DFT results

RPBE ΔSCF on r2SCAN+rVV10 geometries run on bare (110) face of NiAl, surface Ni atom (bonded to 6 Al and 4 Ni, and to C of the adsorbate; 0.1 Å below the adsorbate-free surface's top heavy atom; one of 2 alike) beside reacted InMe3 (split into C2H6In (on Al and Ni) and CH3 (on Al and Ni)), coverage 1.08 per nm² (remark: its lab check passed, but had no case like this; other products may be lower) finished: Ni 2p3/2 XPS peak position on a Fermi-referenced binding-energy scale calibrated with one measured line = 852.60 eV, Ni 2p3/2 chemical shift referenced to the substrate's own Ni 2p3/2 line = -0.27 eV
RPBE ΔSCF on r2SCAN+rVV10 geometries run on clean (010) face of orthorhombic NiSi (Pnma, shortest axis b), surface Ni atom (bonded to 4 Si, and to C of the adsorbate; level with the adsorbate-free surface's top heavy atom) beside reacted acetic acid (split into C2H3O (on Ni and Si) and OH (on Si)), coverage 0.89 per nm² (remark: its lab check passed, but had no case like this; the thin slab distorts; the surface is metastable, as it has a lower form; its calibration, in a metal, may not carry over; other products may be lower) finished: Ni 2p3/2 XPS peak position on a Fermi-referenced binding-energy scale calibrated with one measured line = 852.92 eV